DFT results

At the RPBE//rev-vdW-DF2 level, the reaction N2H4* → NH2NH* + H* on Ir(211) precovered with 1.6 (MeCp) per nm² (1.82 nm² cell) (remark: any barrier to entering the layer is left out) shows an Ea,app (from the gas-phase reactant) of -0.10 eV. At the rev-vdW-DF2 level, HCOOH* → HCO* + OH* on the Ru(10-15) surface with 1.8 PhEt nm⁻² preadsorbed (1.69 nm² cell, PhEt: ethylbenzene) (remark: this method missed its lab check on clean surfaces' barriers; any barrier to entering the layer is left out) shows an Ea,app (from the gas-phase reactant) of -0.95 eV. According to r²SCAN+rVV10//rev-vdW-DF2, the surface reaction HCOOH_ads → HCO_ads + OH_ads on Mo(321) with an I precoverage of 5.4 × 10¹⁴ atoms/cm² (1.11 nm² cell) (remark: the same calculation in rev-vdW-DF2 missed its lab check on clean surfaces' barriers; the layer rearranges into a higher form than its reference, and a lower one may exist; any barrier to entering the layer is left out) has an Ea,app (from the gas-phase reactant) of -0.41 eV.